Calculated properties

Formula & Space group & Theory & Result \\
\hline
monoclinic TaAsO$_{5}$ & C2 & r²SCAN & net spin moment 0.0 μB/atom \\
orthorhombic NdFeB$_{4}$ & Pbam & r²SCAN & average volume per atom 10 A^3/atom \\